TiO2 (space group I41/amd), anatase structure, in shear on (011) along [100], other stresses relaxed
functional: r²SCAN
distance between the Ti-O neighbours that the load stretches most (at 0% shear strain): 1.986 Å
distance between the Ti-O neighbours that the load stretches most (at 1.4% shear strain): 1.986 Å
distance between the Ti-O neighbours that the load stretches most (at 3.5% shear strain): 1.986 Å
distance between the Ti-O neighbours that the load stretches most (at 7% shear strain): 1.986 Å
distance between the Ti-O neighbours that the load stretches most (at 10.5% shear strain): 1.988 Å
distance between the Ti-O neighbours that the load stretches most (at 12.2% shear strain): 1.990 Å